DFT results

Calculations on InScSi2O7 (space group C2, #5) with PW91 yield an electron effective mass m* of 0.54 m_0. With RPBE, we obtain for ordered Mg0.5Zn0.5Cl2 (space group Cmmm, #65) an electron effective mass m* of 0.40 m_0. Calculations on Na2O (space group Pnma) (+3% uniaxial strain along [100], other dimensions held) with DFT (r2SCAN) yield an electron effective mass m* of 0.34 m_0. With PBE+D3(BJ), we obtain for ordered Na0.5Li0.5Se (space group P-6m2, #187) an electron effective mass m* of 0.23 m_0. Calculations on boron nitride (space group F-43m, #216) with PBE+SOC yield an electron effective mass m* of 0.39 m_0. Calculations on Sc7InN8 (space group P2/m) (-3.6% uniaxial strain along [001], other dimensions held) with DFT-PBE (remark: doubtful: the gap is so narrow that the bands may be inverted) yield an electron effective mass m* of 0.24 m_0. With DFT (r2SCAN), we obtain for HfGeSi2O8 (space group Pmmm, #47) an electron effective mass m* of 0.59 m_0. Calculations on LaNaOS (space group P4/nmm) with DFT (LDA) yield an electron effective mass m* of 0.46 m_0.